First-principles data

## Sn₁₅Os₃O₁₄ (Cm)
r2SCAN shifted to the HSE06 gap results
computed onset above band gap: 0.26 eV
onset of direct absorption at 10 per μm: 3.06 eV
direct absorption at 589 nm: 0.00 per μm
efficiency of an ideal solar cell 0.5 μm thick by direct absorption: 8.5 %